* wurtzite cadmium sulfide [P6_3mc], K at an interstitial site: r²SCAN+rVV10 Bader charge on K for defect charge state q = +1 0.72 e
* Cu (copper) [Fm-3m], periodically ordered alloy containing 1 Os_Cu per 16 Cu lattice sites, charge-neutral Cu15Os supercell (Im-3m) under uniaxial tensile stress along [110]: r2SCAN (remark: run without spin, though a magnetic state lies lower at the highest stress) interatomic distance for the most elongated Cu–Cu neighbor pair under 0% tensile strain 2.524 Å, interatomic distance for the most elongated Cu–Cu neighbor pair under 1% tensile strain 2.556 Å, interatomic distance for the most elongated Cu–Cu neighbor pair under 2.5% tensile strain 2.604 Å, interatomic distance for the most elongated Cu–Cu neighbor pair under 5% tensile strain 2.686 Å, interatomic distance for the most elongated Cu–Cu neighbor pair under 6.2% tensile strain 2.727 Å, interatomic distance for the most elongated Cu–Cu neighbor pair under 6.7% tensile strain 2.741 Å
* reaction [Ru(C2H3O2)2(H2O)4]⁺ + C2H3O2⁻ ⇌ [Ru(C2H3O2)3(H2O)3] + H2O in water, ligand, in any protonation state: acetate: LC-ωPBE-D3(BJ)/SMD//B3LYP-D4 with no outer waters (remark: the same calculation in ωB97M-V/SMD missed its lab check; the method's mean absolute error on like measurements is 10.4 log units) log₁₀ K_bind (25 °C) 10.7
* reactant-side complex (gas-phase protolysis, In(CH3)3 + CH3CH2OH → In(CH3CH2O)(CH3)2 + CH4), singlet state: r²SCAN-D4//ωB97X-D3(BJ) (remark: not checked against measurements) ΔH_298 with respect to the isolated reactants -50.5 kJ mol⁻¹
* a-Si2N2O (1.7 NH2 nm⁻², 3.4 OH nm⁻², 3.4 NH nm⁻²), etch step (*NH)2(*O)Si(OH) + H2O(g) → (*NH)2Si(OH)2 + *OH (H2O breaking the Si-O back bond), Si site with initial bond lengths Si-O 1.62, 1.66 Å and Si-N 1.70, 1.73 Å, breaking the 1.66 Å bond, 1.18 nm² cell: r²SCAN+rVV10 (remark: one patch of a glass that a learned potential made; one site of one small amorphous model; the surface is metastable, as it has a lower form) Si-O distance at the transition state (a bond that the reaction forms) 1.85 Å, O-H distance at the transition state (a bond that the reaction forms) 1.12 Å, oxygen–hydrogen separation in the transition state for the bond that breaks 1.33 Å, silicon–oxygen separation in the transition state for the bond that breaks 2.02 Å, TS imaginary frequency (lower bound) 653 cm-1
* elementary step Si(CH3)3(OC(CH3)(CHC(CH3)(O)))* → Si(CH3)3* + acac* over Pt(111), acac: acetylacetonate: RPBE//rev-vdW-DF2 (remark: not checked against measurements) surface reaction energy ΔE, each adsorbate in its own cell 0.16 eV
* RuTi [Pm-3m], substitutional Fe impurity at the Ti site, rich limits from the elemental reference phases or the onset of spontaneous vacancy formation, neglecting secondary compound phases: RPBE on r²SCAN geometries (remark: not checked against measurements) solution energy of Fe under Ru-rich conditions, relative to bulk Fe 0.23 eV, solution energy of Fe under Ti-rich conditions, relative to bulk Fe 1.72 eV
* the reaction WO(OH)Cl2* + H* → WOCl2* + H2O* on W(110): harmonic transition-state theory on RPBE//rev-vdW-DF2 (remark: the path's real top is probably higher; only an estimate, as no saddle converged; further bonds break past the saddle) log10(kf/s⁻¹) at 200 °C, per site at unit coverages -3.7, log10(kf/s⁻¹) at 300 °C, per site at unit coverages -0.9, log10(kf/s⁻¹) at 400 °C, per site at unit coverages 1.1, log10 kb (s⁻¹ per site, unit coverages) at 300 °C 8.5
* amorphous In-Zn oxide (In:Zn = 1:1), O atom (bonded to 1 In and 3 Zn at 1.95 to 2.17 Å), defect-free, quenched sample 6: LAK on r²SCAN geometries (remark: such values missed their lab check; a learned potential made the glass) NQCC C_Q for ¹⁷O 2.64 MHz
* reaction MoCp(CO)2(NO)* + O* → Mo(cyclo[CCHCHCHCH])(CO)2(NO)* + OH* on Mo(110) precovered with 11.4 O per nm², surface cell area 1.75 nm²: harmonic transition-state theory on r²SCAN+rVV10//rev-vdW-DF2 (remark: the same calculation in rev-vdW-DF2 missed its lab check on clean surfaces' barriers; the layer rearranges into a higher form than its reference, and a lower one may exist; the layer rearranges into a lower form than its reference; the layer has a lower arrangement that the search missed; may be too fast, as any rise to the separated fragments isn't counted) log10(kf/s⁻¹) at 200 °C, per site at unit coverages -10.8, log10(kf/s⁻¹) at 300 °C, per site at unit coverages -6.7, log10(kf/s⁻¹) at 400 °C, per site at unit coverages -3.7
* zinc-blende indium phosphide [F-43m], P-on-In antisite defect paired with a substitutional Se impurity at the P site, ground-state configuration in each charge state: HSE06 (remark: the pair may not be bound) (2+/1+) CTL above the VBM 0.18 eV, dε(+2/+1)/dP, referenced to the VBM -3 meV/GPa, pressure derivative of the (+2/+1) level depth below the conduction-band minimum 92 meV/GPa
* ordered In0.25Al0.75As [P-43m], substitutional Cd impurity at the In site, ordered alloy, chemical potentials referenced to the elemental phases: HSE06 (remark: not checked against measurements) defect formation energy E^f for a mid-gap Fermi level 0.55 eV, stable charge state q at midgap EF -1 e, ΔEf(q = 0) with the Fermi energy at the VBM 1.34 eV, ΔEf(q = -1) with the Fermi energy at the VBM 1.63 eV
* (101)-oriented alpha-cristobalite SiO2 with 4.9 Q3 Si-OH surface sites per nm², band of the Si-O stretch of OH bonded to Si (mixed with the bend of OH bonded to Si; the lower in wavenumber of 2 such; one mode per cell) at the reacting site after the step Hf-O-H* + SiH3(NiPr2) → Hf-O-SiH3* + HNiPr2 (earlier: HfCl4 binds at O-H and loses Cl as HCl, then H2O replaces the grafted group's Cl with OH, releasing HCl (three times)), cell area 1.6 nm²: rev-vdW-DF2 (remark: not checked against measurements; the product may have lower forms) absolute IR intensity A per cell (E-field perpendicular to the surface) 19 km/mol
* gas-phase reaction Mn(iPr-amd)2 + HF → MnF(iPr-amd) + HiPr-amd, iPr-amd: N,N'-diisopropylacetamidinato: ωB97M-V//PBE0-D3(BJ) (remark: not checked against measurements) Gibbs energy change on reaction at 500 K and 1 bar -29 kJ mol⁻¹
* three-coordinated Ge defect (2 × Ge, 1 × O neighbors) near the interface of Ge(001) with HfO2, 0.4 Å into the Ge from interface 2, the lower (001) face of Ge against HfO2, total charge -1, reaction: Ge-H + H in a bond of the channel → bare Ge + H2: r2SCAN (remark: one path at one site in one model; the bonds that change differ from those named; may include a change elsewhere in the stack; an end point may not be fully relaxed; the path dips below its start; the reactants have a lower arrangement; not checked against measurements) energy of the initial state relative to the neutral dangling bond alone, H2 in the gas and an electron at the conduction edge of Ge 0.72 eV
* fluorinated monoclinic ZrO2(-111), with 18.0 F per nm², reaction Zr(acac)* + F* + Sn(acac)2(g) → Zr(acac)2* + SnF(acac)(g) at a top Zr atom (originally bonded to 6 F; already out on the surface, 6.4 Å from its lattice site), in a rebuilt form of the surface, 1.33 nm² cell: r²SCAN+rVV10 (remark: not checked against measurements; includes a rearrangement of the surface; the last uptake includes an O atom's return to its site; the surface has many rebuilt forms, and lower ones may exist; the surface is metastable, as it has a lower form) reaction energy of the ligand's uptake -0.98 eV
* amorphous In-Ga-Zn oxide (In:Ga:Zn = 3:1:1), O atom (bonded to 3 In and 1 Ga; 2.85 Å from the defect) at an O vacancy (charge 0; the missing O was bonded to 4 In; nearest metals In at 1.8 Å, In at 2.1 Å, In at 2.4 Å, In at 2.6 Å and In at 3.8 Å): LAK on r²SCAN geometries (remark: such values missed their lab check; a learned potential made the glass) NQCC C_Q for ¹⁷O -2.80 MHz
* ferroelectric Pca2_1 HfO2(001) film sandwiched between W(110) electrodes under short-circuit conditions, 8 cation planes thick, bcc W strained to fit the film, abrupt single-domain model, polarization counted from cubic fluorite, polarized from bottom to top, with one O moved from the film's outermost layer into the electrode at the bottom interface, one per 79 Å², neutral cell, planes counted from the interface that the polarization points away from: r²SCAN+rVV10 (remark: not checked against measurements) DOS at the Fermi level in cation layer 7 0.0085 per eV per cation, DOS at the Fermi level in cation layer 8 0.24 per eV per cation
* hydroxylated m-ZrO2(-111) slab with 4.5 bridge-bonded OH per nm² of surface, surface O atom (bonded to 3 Zr, and to Zr of the adsorbate; 1.1 Å below the adsorbate-free surface's top heavy atom) beside the adsorbed product of the step O-H* + ZrBr4 → O-ZrBr3* + HBr, at a coverage of 0.75/nm²: HSE06 ΔSCF on r²SCAN+rVV10 geometries (remark: its lab check passed, but had no case like this; the product may have lower forms) O 1s BE (vs. E_vac of the adsorbate-free surface, one-point calibration to experiment) 534.49 eV, O 1s binding energy shift relative to the substrate peak -0.15 eV
* ordered Mg0.5Zn0.5O [Pmc2_1], F at an interstitial site, ordered alloy, chemical potentials referenced to the elemental phases: rev-vdW-DF2 with HSE06 band edges (remark: a lower state may be missing; not checked against measurements) defect formation energy E^f for a mid-gap Fermi level -0.68 eV, stable charge state q at midgap EF -1 e
* vapor-phase conversion of InF3 to In(N(CH3)2)F2 by protonolysis with HN(CH3)2 (byproduct HF): PBE0-D3(BJ)//ωB97X-D3(BJ) H(products) − H(reactants) at 298 K 25.1 kJ mol⁻¹
* hydroxylated w-ZnO(0001) with a bridging OH coverage of 5.6 nm⁻², surface Zn atom (bonded to 4 O; 1.2 Å below the adsorbate-free surface's top heavy atom; one of 3 alike) beside reacted B2H6 (rearranged), at a coverage of 0.92/nm²: r²SCAN ΔSCF on r²SCAN+rVV10 geometries (remark: its lab check passed, but had no case like this; the slab has an unscreened polarization field; the slab's own field lowers the top's lines by roughly 0.2 eV against the substrate's; its calibration, in a metal, may not carry over; other products may be lower) Zn 2p3/2 BE (vs. E_vac of the adsorbate-free surface, one-point calibration to experiment) 1024.55 eV
* reactant-side complex (gas-phase protolysis, RhClF2 + HF → RhF3 + HCl), triplet spin state: ωB97X-D3(BJ) interatomic distance R(Rh-Cl) for the bond cleaved during the reaction 2.18 Å, Rh-Cl Mayer bond order (bond broken by the reaction) 1.10, interatomic distance R(H-F) for the bond cleaved during the reaction 0.94 Å, H-F Mayer bond order (bond broken by the reaction) 0.90, r(Rh–F) for the bond made in the reaction 2.29 Å, Rh-F MBO (bond formed on reaction) 0.20
* rutile GeO2 [P42/mnm], Fe on Ge's site, charge +1, spin 3/2, about D2h symmetry, nucleus: O with 3 Ge at 1.87 to 1.90 Å, 3.44 Å from the atom with the most spin, mean of 4 alike: r²SCAN on HSE06 geometries (remark: in a test radical the isotropic part was over 25% off the all-electron value) isotropic part of the ¹⁷O hyperfine tensor -2.11 MHz, ¹⁷O dipolar hyperfine coupling T (A∥ = a_iso + 2T) -0.70 MHz
* YAG (Y3Al5O12) [Ia-3d], Be on Y's site: r2SCAN number of unpaired electrons in the +1 charge state 0.0, number of unpaired electrons in the 0 charge state 1, number of unpaired electrons in the -1 charge state 0.0
* first transition state in the aqueous cleavage of the Si-O bond of Si(NH2)3-OSiH3 (a cluster model of silicon oxynitride) by HO2⁻ (keeping its O-O bond), 3 further explicit waters, etchant at 1 mol/L, associative path; at this point: Si-O forms and H transfer: B3LYP-D4/C-PCM Si–O distance to the leaving group 1.690 Å, imag. freq. (abs. value) 109 cm-1, d(Si–O) of the forming bond 2.318 Å, ∠(forming bond, bond to LG) 179 deg
* t-phase ZrO2 (space group P42/nmc) with 6.25 cation% Si and 6.25 cation% Sn, cell and ions relaxed to zero stress, single Zr28Si2Sn2O64 SQS cell: HSE06 on r²SCAN+rVV10 geometries (remark: the same calculation in r2SCAN+rVV10 missed its lab check; the monoclinic phase is strongly distorted; a more distorted form of the stress-free monoclinic phase is lower) total energy difference with respect to the monoclinic polymorph -9.0 meV per formula unit
* wurtzite aluminum nitride [P6_3mc], substitutional Re impurity at the Al site, total magnetic moment 0 μB for q = 0 and 1 μB for q = -1, metastable configuration at q = -1: DD-r²SCAN (remark: such values missed their lab check) FWHM at 0 K of the luminescence from electron capture by a centre of charge 0 0.51 eV, 0 K emission peak width (FWHM) for capture of a VBM hole by the -1 charge state 0.55 eV
* aqueous oxidation of the Ge-Si bond of Ge(OH)-Si at a corner of a ten-atom cage cut from silicon and capped with H, as on a (111) face, with Si elsewhere (a cluster model of SiGe) by HO2⁻, 3 more waters included explicitly, 1 mol dm⁻³ etchant, oxidation proceeds stepwise: LC-ωPBE-D3(BJ)/SMD//B3LYP-D4 (remark: this method missed its lab check; ωB97M-V's barriers for Ge and SiGe are far above those from measured etch rates) Gibbs free energy barrier at 25 °C (largest rise from the reactants or any preceding minimum) 62.1 kJ mol⁻¹, base-10 logarithm of the per-bond Eyring rate in s⁻¹ at 25 °C and an etchant concentration of 1 mol L⁻¹ 1.9
* amorphous oxide with a metal composition of In:Ga:Zn = 3:2:1, O atom (bonded to 2 In and 1 Ga; 2.75 Å from the defect) at an O vacancy (charge +2; the missing O was bonded to 1 In and 2 Ga; nearest metals Ga at 1.7 Å, In at 2.4 Å, Ga at 2.9 Å, Ga at 3.0 Å and In at 3.4 Å): LAK on r²SCAN geometries (remark: such values missed their lab check; a learned potential made the glass; includes a lasting rearrangement of the glass; the sign means little, as η is near 1) NQCC C_Q for ¹⁷O -2.94 MHz
* transition state of the gas-phase abstraction Ti(N(CH3)2)2Cl2 + H → Ti(CH3NCH2)(N(CH3)2)Cl2 + H2, doublet pathway: ωB97X-D3(BJ) unsigned imaginary frequency νi 1398 cm-1, sum of Hirshfeld charges on the atoms of the first reactant 0.04 e, α minus β electron population on the first reactant's atoms 0.49
* 4H-silicon carbide, substitutional Bi impurity at the C site, 4H polytype, +1 charge state at the carbon h site: HSE06 (partly with r²SCAN force constants) + T-matrix (remark: not checked against measurements; the defect's scattering is probably a little low; a charged defect's resonance can depend on the cell's size; from a small supercell, whose images affect the defect strongly) minimum resonant phonon-scattering frequency, sharp or broad, from the phase shifts δ(ω) 3.1 THz